Computed values

At the the RPA on a surface (on PBE's orbitals, with r²SCAN+rVV10's relaxation) level, cubic thoria shows a RPA surface energy of 1.07 J/m2.